[r²SCAN] bridgmanite (MgSiO3) (Pnma): frequency of the strongest IR mode = 489 cm-1, IR intensity of the most intense mode = 785 km/mol, total integrated IR intensity = 4608 km/mol, frequency of the highest polar LO mode = 945 cm-1
[r²SCAN] Sr2InGaS5 (Cmc2_1): frequency of the strongest IR mode = 200 cm-1, IR intensity of the most intense mode = 555 km/mol, total integrated IR intensity = 3304 km/mol, frequency of the highest polar LO mode = 401 cm-1
[r²SCAN] Pb2ZrTiO6 (P4mm): frequency of the strongest IR mode = 221 cm-1, IR intensity of the most intense mode = 4676 km/mol, total integrated IR intensity = 14188 km/mol, frequency of the highest polar LO mode = 809 cm-1
[r2SCAN+U and HSE06] NdCu3Fe4O12 (Im-3): frequency of the strongest IR mode = 483 cm-1, IR intensity of the most intense mode = 11372 km/mol, total integrated IR intensity = 19348 km/mol, frequency of the highest polar LO mode = 648 cm-1
[r²SCAN] Sr2Al2O5 (Ima2): frequency of the strongest IR mode = 398 cm-1, IR intensity of the most intense mode = 990 km/mol, total integrated IR intensity = 6265 km/mol, frequency of the highest polar LO mode = 899 cm-1
[r2SCAN+U] InTiF5 (Immm): frequency of the strongest IR mode = 541 cm-1, IR intensity of the most intense mode = 1456 km/mol, total integrated IR intensity = 4264 km/mol, frequency of the highest polar LO mode = 734 cm-1
[r²SCAN] Sr2SnSe3F2 (Pnma): frequency of the strongest IR mode = 232 cm-1, IR intensity of the most intense mode = 693 km/mol, total integrated IR intensity = 2041 km/mol, frequency of the highest polar LO mode = 341 cm-1
[r²SCAN] Zn4Se3S (R3m): frequency of the strongest IR mode = 212 cm-1, IR intensity of the most intense mode = 407 km/mol, total integrated IR intensity = 1623 km/mol, frequency of the highest polar LO mode = 329 cm-1